DFT results

| compound | symmetry | method | D(E$_{F}$) [per eV per atom] |
|---|---|---|---|
| Ni$_{2}$PdTe$_{2}$ | C2/c, monoclinic | r2SCAN | 0.63 |
| Ba$_{2}$Ir$_{2}$Sn | C2/c, monoclinic | r2SCAN | 0.21 |
| YB2C | P42/mbc | r2SCAN | 0.12 |
| YMnAl$_{5}$ | P4/mmm, tetragonal | r2SCAN | 0.43 |
| Ti8C2N3 | C2/m | r2SCAN | 0.51 |
| Ho$_{2}$Ni$_{3}$B$_{6}$ | Cmmm, orthorhombic | r2SCAN | 0.32 |
| Y$_{3}$Ni$_{7}$Rh$_{2}$ | R$\bar{3}$m, rhombohedral | r2SCAN | 0.90 |
| RhTaO4 | Cmmm | r2SCAN | 0.038 |
| TlAgMn$_{2}$Br$_{8}$ | P$\bar{3}$, trigonal | r2SCAN+U+rVV10 | 0.17 |
| Ba2Pd6SiSb | R-3m | r2SCAN | 0.42 |
| Er$_{2}$Fe$_{17}$C$_{3}$ | R$\bar{3}$m, rhombohedral | r2SCAN | 0.52 |
| Pd8Pt2Ge | C2/m | r2SCAN | 1.15 |